PET-OMAD-S (machine-learned potential) gives the (110) surface of rock-salt ScN (Fm-3m) (16.0 Å film) a surface formation energy of 2.89 J/m².

SCAN predicts that Sc3GaO6 (R-3) (remark: doubtful: it includes the strain energy of another functional's geometry) has a ΔE_mix vs. R3̄ Sc₂O₃ and R3̄ Ga₂O₃ of 20.93 meV per atom.

PBEsol+U predicts that a (112̄0)-oriented surface of F6 Ti1 Tl2 (#164) (8.8 Å film) has a surface formation energy of 0.26 J/m².

GGA-PBE predicts that a (112̄0)-oriented surface of Br1 Cs1 F6 (#148) (11.9 Å film) has a CBM depth below vacuum of 4.32 eV.

MACE-MPA-0 (machine-learned potential) gives Sn at the In position in Ga3 In1 Te4 (#156) (1 in 4) (remark: doubtful: it includes the strain energy of another functional's geometry) a substitution energy of 0.55 eV.

DFT-LDA gives B4 Fe5 Ni3 (#6) (remark: doubtful: it includes the strain energy of another functional's geometry) a ΔE_mix vs. I4/mcm Ni₂B and I4/mcm Fe₂B of 52.94 meV per atom.

GGA-PBEsol predicts that Cd2AlGa3S8 (C2) has a hole effective mass (harmonic mean over directions) of 0.469 m_e and a ΔE_mix vs. I4̄ CdGa₂S₄ and I4̄ CdAl₂S₄ of 0.349 meV per atom.

GGA-PBEsol predicts that a (112̄0)-oriented surface of Al2 In1 N4 Sc1 (#156) (5.0 Å film) has a CBM depth below vacuum of 3.57 eV.